Compound	Space group	System	experiment	Method	Result
monoclinic NaVO2	No. 12	-	-	DFT-r2SCAN	density ρ 4.26 g cm⁻³
monoclinic La2NiIrO6	No. 14	-	-	DFT-r2SCAN	density ρ 8.35 g cm⁻³; energy relative to competing phases -13 meV atom⁻¹; cohesion energy 6.07 eV/atom; DOS at E_F 0.04 per eV per atom
TiCl3	P-1	-	TiCl3 (hexagonal): density 2.64 g/cm³ (298 K); TiCl3 (phase not stated): cohesive energy 3.93 eV per atom (heats of formation)	DFT-PBE	density ρ 2.34 g cm⁻³; energy relative to competing phases 23 meV atom⁻¹; cohesion energy 4.04 eV/atom; DOS at E_F 0.19 per eV per atom
tetragonal YSnP2	No. 129	-	-	DFT-PBE	density ρ 4.87 g cm⁻³; energy relative to competing phases 93 meV atom⁻¹; cohesion energy 4.34 eV/atom; DOS at E_F 0.19 per eV per atom
LiPdH3	Pm-3m	-	-	DFT-r2SCAN	density ρ 4.59 g cm⁻³; cohesion energy 2.84 eV/atom; DOS at E_F 0.11 per eV per atom
rhombohedral CsBiSe2	No. 166	-	-	DFT-r2SCAN	density ρ 6.05 g cm⁻³; energy relative to competing phases -14 meV atom⁻¹; cohesion energy 2.91 eV/atom
tetragonal Cs4Sn5	No. 107	-	-	DFT-r2SCAN	density ρ 4.17 g cm⁻³; energy relative to competing phases 118 meV atom⁻¹; cohesion energy 2.38 eV/atom
orthorhombic TiMo	No. 74	-	-	DFT-r2SCAN	density ρ 7.48 g cm⁻³; cohesion energy 5.27 eV/atom; DOS at E_F 1.11 per eV per atom
trigonal BaBeTiO4	No. 147	-	-	DFT-r2SCAN	density ρ 4.36 g cm⁻³; energy relative to competing phases 82 meV atom⁻¹; cohesion energy 6.31 eV/atom
TiVGaC	P-3m1	-	-	DFT-r2SCAN	density ρ 5.92 g cm⁻³; energy relative to competing phases 9 meV atom⁻¹; cohesion energy 5.66 eV/atom; DOS at E_F 0.34 per eV per atom
hexagonal AlF3 (aluminum trifluoride)	No. 182	-	AlF3 (R-3c): density 3.07 g/cm³ (288 to 298 K), cohesive energy 5.35 eV per atom (heats of formation)	DFT-r2SCAN	density ρ 3.59 g cm⁻³; energy relative to competing phases 51 meV atom⁻¹; cohesion energy 5.38 eV/atom
LaSbAs	C2/m	-	-	r2SCAN+rVV10	density ρ 6.88 g cm⁻³; energy relative to competing phases 44 meV atom⁻¹; cohesion energy 4.54 eV/atom; DOS at E_F 0.30 per eV per atom
triclinic VP2O7	No. 2	-	-	DFT-PBE	density ρ 2.82 g cm⁻³; energy relative to competing phases 65 meV atom⁻¹; cohesion energy 5.56 eV/atom
trigonal Cs2NiPdCl6	No. 164	-	-	r2SCAN+U	density ρ 4.08 g cm⁻³
triclinic TiCCl5F3	No. 2	-	-	r2SCAN+rVV10	density ρ 2.40 g cm⁻³; energy relative to competing phases 42 meV atom⁻¹; cohesion energy 3.90 eV/atom
tetragonal ZnCN2 (zinc cyanamide)	No. 122	-	-	DFT-r2SCAN	density ρ 3.35 g cm⁻³; energy relative to competing phases -131 meV atom⁻¹; cohesion energy 4.81 eV/atom
orthorhombic NbNiBe	No. 62	spin-unpolarized	-	DFT-r2SCAN	density ρ 7.44 g cm⁻³; cohesion energy 5.26 eV/atom; DOS at E_F 0.766 per eV per atom
t-platinum dibismuthide	-	-	PtBi2 (pyrite, Pa-3): density 13.526 g/cm³ (298 K)	DFT-PBE	density ρ 12.49 g cm⁻³; energy relative to competing phases 20 meV atom⁻¹; cohesion energy 3.76 eV/atom; DOS at E_F 0.33 per eV per atom
trigonal ScVWO7	No. 159	-	-	DFT-r2SCAN	density ρ 3.33 g cm⁻³; energy relative to competing phases 33 meV atom⁻¹; cohesion energy 6.43 eV/atom
monoclinic Ba5SrO2(CO4)2	No. 4	-	-	DFT-r2SCAN	density ρ 5.65 g cm⁻³; energy relative to competing phases 56 meV atom⁻¹; cohesion energy 5.65 eV/atom
monoclinic LuFe2HfO6	No. 7	-	-	r2SCAN+U	density ρ 8.31 g cm⁻³
trigonal ZrVW	No. 156	-	-	DFT-PBE	density ρ 10.19 g cm⁻³; energy relative to competing phases 32 meV atom⁻¹; cohesion energy 6.71 eV/atom; DOS at E_F 1.21 per eV per atom
millerite (nickel monosulfide)	No. 160	-	density 5.34 g/cm³ (γ (millerite), 303 K, pycnometry in xylene), cohesive energy 4.12 eV per atom (millerite)	DFT-PBE	density ρ 5.44 g cm⁻³; energy relative to competing phases 12 meV atom⁻¹; cohesion energy 4.28 eV/atom; DOS at E_F 0.51 per eV per atom
CaS2O6	R-3	-	-	DFT-r2SCAN	density ρ 2.23 g cm⁻³; energy relative to competing phases 41 meV atom⁻¹; cohesion energy 4.69 eV/atom